When an O atom (bonded to 2 In and 2 Zn; 3.75 Å from the defect) at interstitial H (charge +1; as a hydroxyl; nearest metals In at 2.8 Å, Zn at 2.9 Å, In at 3.0 Å, Zn at 3.0 Å and In at 3.1 Å) in amorphous InGaZnO4 of low density (5.24 g/cm³) is calculated with HSE06 on r2SCAN geometries (remark: such values missed their lab check; a learned potential made the glass; includes a lasting rearrangement of the glass), the ¹⁷O quadrupole coupling C_Q (eQV_zz/h) is 3.13 MHz.